Simulation summary

Pt3Ni2 (P-1), spins ferromagnetic | DFT (LDA) | electronic density of states near the Fermi level (within about 0.2 eV) 1.705 states/eV per atom | spin polarisation in the vicinity of the Fermi level -41.37 % | maximum spin magnetic moment on a single atom 0.723 μ_B
K2CuAuBr6 (I4/mmm) | DFT-HSE06 | calculated energy gap 0.77 eV